Crystal, Case, Method, Remark, Fermi level above the amorphous HfO2 VBM at which charge states 0 and -1 have equal formation energy [eV]
O vacancy with added F near the amorphous HfO2/amorphous SiO2 interface, 2.7 Å into the amorphous HfO2 from interface 1, r2SCAN meta-GGA, one site in one model; a metastable level in HSE06; the glass itself may hold the carrier; includes a wider rearrangement of the stack; the same calculation in HSE06 missed its lab check, 3.93